Simulation summary

Q: What does r²SCAN give for Ga3Al2N5 [P21]?
A: The magnetization M is 0.00 μ_B/atom.